With SCAN, we obtain for MnFeB8 (P2/m) a density of states within about 0.2 eV of the Fermi level of 0.166 states/eV per atom, a spin polarisation near the Fermi level of -34.29 % and a largest spin moment on one atom of 0.691 μB.

Calculations on La2AlGaO6 (R-3) with r²SCAN yield a calculated smallest direct gap of 4.855 eV.